RPBE//rev-vdW-DF2 gives the reaction Ru(CH2CHCHCH2)(PhEt)* + O* → Ru(CH2CHCCH2)(PhEt)* + OH* on Ru(10-15) precovered with 5.9 O per nm² (1.69 nm² cell, PhEt: ethylbenzene) (remark: the layer rearranges into a higher form than its reference, and a lower one may exist; the search may have missed a lower arrangement of the layer; the clean surface's cell may differ in width) an energy of the transition state less that on the clean surface, both relative to the gas of 2.15 eV.
r2SCAN on r2SCAN+rVV10 geometries gives an O atom (in F2HOTi; bonded to H and Ti, and to Ti of the surface; donating an H bond to O) of the adsorbed product of the step O-TiF3* + H2O → O-TiF2(OH)* + HF (earlier: TiF4 binds at O-H and loses F as HF) on hydroxylated anatase TiO₂(001) at a terminal OH coverage of 4.7 nm⁻² (coverage 0.78 per nm²) (remark: the real surface's full reconstruction is left out; the product may have lower forms) a Bader charge of O (ground state) of -1.25 e, a Bader charge of O (with the core hole, counting its charge) of -0.82 e and an adsorbate's gain of Bader electrons with the core hole (which overstates the charge transfer) of 0.34.
harmonic transition-state theory on r2SCAN+rVV10//rev-vdW-DF2 predicts that ZrI₃* dissociation to ZrI₂* + I* on the (110) face of Al-terminated D0₂₃ (ZrAl3-type) ZrAl₃ (remark: the same calculation in rev-vdW-DF2 missed its lab check on barriers) has a log10 of the forward rate constant in s⁻¹ (200 °C) of 9.7, a log10 of the forward rate constant in s⁻¹ (300 °C) of 10.2, a log10 of the forward rate constant in s⁻¹ (400 °C) of 10.5 and a log10 of the backward rate constant in s⁻¹ (300 °C, per site at unit coverages) of 7.2.
DFT-HSE06 predicts that a defect pair of Al on a lattice site and Mg on a lattice site in cubic diamond (C) (charge +1, spin 1, about C3v symmetry, nucleus: C with 4 C at 1.51 to 1.55 Å, 1.51 Å from the atom with the most spin, mean of 6 alike) has a principal ¹³C hyperfine value (smallest in size) of -2.24 MHz, a principal ¹³C hyperfine value (middle in size) of -6.28 MHz, a principal ¹³C hyperfine value (largest in size) of -7.08 MHz and a core-polarization part of the isotropic ¹³C hyperfine coupling of -0.42 MHz.
DFT-r2SCAN predicts that a Br interstitial defect in Ni₂Si [Pnma, #62] (another low site, Br takes a site of Si and pushes that atom out, Br next to 10 Ni and 1 Si, one Si atom moved from its own site to a site of Ni, host Ni displaced off the lattice sites, 0.19 Å from the nearest ideal Si site) (remark: not checked against measurements; the whole cell distorts with the interstitial, so it may depend much on the cell's size; the small cell strains the interstitial, raising its energy) has a relative energy (above r2SCAN's most stable site, which has Br next to 9 Ni and 1 Si, host Si/Ni displaced off the lattice sites; without zero-point energy) of 0.07 eV.
ωB97M-V//ωB97X-D3(BJ) predicts that the gas-phase insertion NbF5 + SiF2 → Nb(SiF3)F4 (remark: this method missed its lab check on transition metals' reaction enthalpies) has a Gibbs energy of reaction at 200 °C and 1 bar of -23.5 kJ/mol, a Gibbs energy of reaction at 300 °C and 1 bar of -7.0 kJ/mol and a Gibbs energy of reaction at 400 °C and 1 bar of 9.4 kJ/mol.
rev-vdW-DF2 gives the surface reaction CCHCHCHCC_ads → CCHCHCHC_ads + C_ads over Rh(100) (remark: not checked against measurements) a reaction energy (each species adsorbed separately) of -0.59 eV.
r2SCAN+rVV10 gives the reaction Ge-Se + H2O → Ge-OH + H-Se of one molecule with one Ge-Se bond in amorphous GeSe (at one 2.52 Å bond picked for a low transition state, with the attacked Ge bonded to 3 Se, and the leaving Se to 2 Ge at an angle of 89° to the bond, in the product) (remark: a learned potential made the glass; the attacked bond doesn't fully break) a Bader charge of the attacked Ge of 0.98 e, a Bader charge of the leaving Se of -0.16 e, a Bader charge of the molecule's O of -1.27 e and a Bader charge of the transferred H of -0.03 e.
HSE06 on r2SCAN geometries predicts that an O atom (bonded to 2 Ga and 1 Zn; 2.77 Å from the defect) at an O vacancy holding two H (charge 0; as two H on metals; the missing O was bonded to 1 In, 1 Ga and 1 Zn; nearest metals Zn at 1.8 Å, Ga at 2.1 Å, In at 2.6 Å, Ga at 3.1 Å and Ga at 3.2 Å) in amorphous In-Ga-Zn oxide (In:Ga:Zn = 1:2:1) (remark: such values missed their lab check; a learned potential made the glass) has a quadrupole coupling C_Q of ¹⁷O of 5.35 MHz.
DFT-HSE06 predicts that a defect pair of a Sc-for-Hf substitution and an O vacancy in ferroelectric orthorhombic HfO₂ (charge +2, spin 1/2, on the O site with 3 Hf at a mean 2.10 Å, about C1 symmetry, nucleus: Hf with 7 O at 2.09 to 2.20 Å, 2.15 Å from the atom with the most spin) (remark: the electron may be partly the host's own; the isotropic part lacks core polarization) has a principal ¹⁷⁷Hf hyperfine value (smallest in size) of -18.8 MHz, a principal ¹⁷⁷Hf hyperfine value (middle in size) of -19.2 MHz and a principal ¹⁷⁷Hf hyperfine value (largest in size) of -21.4 MHz.
HISS predicts that H_i near the SiO₂/4H-SiC(0001) and (000-1) interfaces (structure model 3) (5.0 Å into the amorphous SiO2 from interface 1, the Si face, (0001), of 4H-SiC against SiO2, bonded to 1 O at charge +1, bonded to 1 Si at charge -1) (remark: one site in one model; the same calculation in HSE06 missed its lab check) has a transition level above valence band of 4H-SiC (+1/-1) of 2.41 eV.
r2SCAN on HSE06 geometries gives a Rh-for-Al substitution in α-Al₂O₃ (charge -1, spin 1/2, about C1 symmetry, nucleus: O with 3 Al at 1.81 to 1.94 Å and 1 Rh at 2.03 Å, 2.03 Å from the atom with the most spin, mean of 2 alike) (remark: in a test radical the isotropic part was over 25% off the all-electron value) an isotropic ¹⁷O hyperfine coupling a of -10.2 MHz and an axial ¹⁷O hyperfine coupling b (A∥ = a + 2b) of -1.81 MHz.
PBEsol (partly with r2SCAN force constants) + T-matrix and Boltzmann transport gives an Au-for-Ga substitution in β-Ga₂O₃ (octahedral Ga site, neutral, averaged over directions) (remark: the same calculation in r2SCAN missed its lab check) a lattice thermal conductivity at 300 K (1e17 defects/cm³) of 17.0 W/(m K), a lattice thermal conductivity at 300 K (1e18 defects/cm³) of 16.9 W/(m K), a lattice thermal conductivity at 300 K (1e19 defects/cm³) of 16.4 W/(m K), a lattice thermal conductivity at 300 K (1e20 defects/cm³) of 13.5 W/(m K) and a lattice thermal conductivity at 300 K (1e21 defects/cm³) of 7.16 W/(m K).
G0W0@ωB97X-D3(BJ)//ωB97X-D3(BJ) gives gaseous TaOCl (name: chlorooxotantalum) (remark: not checked against measurements; a ground state's spin is unsure; spin-contaminated; lacks the spin-orbit correction) a binding energy of occupied level 7 (counted from the highest, with levels of like energy grouped) of 25.1 eV and a binding energy of occupied level 8 (counted from the highest, with levels of like energy grouped) of 27.9 eV.
RPBE//rev-vdW-DF2 gives H₂O on Ir(111) in the presence of preadsorbed EtCp (1.9 ligands/nm²) (1.61 nm² cell) (remark: the same calculation in rev-vdW-DF2 missed its lab check on clean surfaces) an adsorption energy (negative if bound) of 0.01 eV.
RPBE-D3//r2SCAN+rVV10 predicts that CF2 adsorbed on bare tetragonal SrTiO3(001), TiO2-ended (coverage 0.83 per nm², reacted: split into CF (on O and Ti) and F (on Sr and Ti), 1 C-F bond opened) (remark: not checked against measurements; the real surface's reconstruction is left out; other products may be lower) has a reactive adsorption energy from the gas (negative if exothermic) of -3.11 eV.
DFT-HSE06 predicts that a Si dangling bond (backed by three Si) with added O near the interface of nitrided SiO2 on Si(001) (1.4 Å into the Si from interface 1) (remark: one site in one model; the site was built around H, so may be tight; a lower structure may be missing; the passivant also bonds to other atoms; the defect moves or rebonds away from this site; not checked against measurements) has a passivation reaction energy (negative if exothermic) exchanging atoms with O2 molecules (Fermi level at mid-gap of Si) of -3.00 eV and a passivation reaction energy (negative if exothermic) from H2O, releasing H2 (Fermi level at mid-gap of Si) of -0.38 eV.
PBEsol on r2SCAN geometries predicts that one impact of a neutral 5 eV F atom on a-SiO₂ surface at a free OH coverage of 1.4 per nm² (incident along the normal, aimed at a point 0.1 Å from the highest Si atom, on a line that passes 1.28 Å from O at the top and 1.96 Å from H 0.1 Å above the top, slab at 0 K, at the moment of the greatest force on the projectile) (remark: not checked against measurements; one trajectory, not a mean; a learned potential made the glass) has a potential energy (relative to the slab at rest and the projectile far away) of 1.46 eV.
HSE06 on r2SCAN+rVV10 geometries predicts that erbium-doped ZrO₂ in the polar Pca2_1 phase, Er on 6.25% of cation sites with compensating V_O on 1.56% of O sites ((111) film at +2% biaxial strain, one quasi-random Zr30Er2O63 cell) (remark: not checked against measurements; 4f levels left out) has a theoretical band gap (counting any defect levels) of 4.91 eV.
r2SCAN+rVV10 predicts that the etch step (*C)3Si• + CCl4(g) → (*C)3SiCl + CCl3(g) (the dangling bond taking Cl from CCl4) on SiC (4H polytype, (0001) surface, each top Si singly H-terminated) (0.98 nm² cell) (remark: on the hexagonally stacked one of this polytype's two terraces) has a length of the new Si-Cl bond in the product of 2.07 Å.
DD-RSH-CAM gives an Au-for-Al substitution in α-AlF₃ [R3̄c, #167] (remark: this charge state isn't settled) a distance from the Au atom to its nearest neighbour, Al (charge -4) of 2.29 Å and a displacement of the Au atom from the lattice site (charge -4) of 1.43 Å.
DFT-r2SCAN predicts that an O atom (bonded to 3 Ga; 3.93 Å from the defect) at interstitial H (charge -1; as H on metal; nearest metals Ga at 1.5 Å, Ga at 2.5 Å, Ga at 2.8 Å, Ga at 2.9 Å and Ga at 2.9 Å) in a-Ga-Zn-O (cation ratio Ga:Zn = 5:1) (remark: not checked against measurements; a learned potential made the glass; usually not the lowest form at this charge; includes a lasting rearrangement of the glass; without the cell's charged background, about 0.2 eV higher per unit of positive charge; with the core hole its sign may differ) has an initial-state O 1s binding-energy shift (relative to its element's mean in the defect-free film) of -0.04 eV and an initial-state O 1s binding-energy shift (relative to the same atom without the defect) of -0.19 eV.
rev-vdW-DF2 gives Ir in place of one Si atom in the top plane of the Si/Ti-terminated Ti5Si3(0001) surface (remark: this method missed its lab check on pure metals; reference state: run without spin, though it may be magnetic) a segregation energy (from the like site 5.1 Å deep, negative if this site is favored) of -0.21 eV.
ωB97X-D3(BJ) predicts that gaseous SbCl2(OiPr) (name: dichloro(isopropoxo)antimony) has a Hirshfeld charge on the Sb atom of 0.54 e, a Hirshfeld charge on each Cl atom of -0.19 e and a Hirshfeld charge on the isopropoxo ligand of -0.17 e.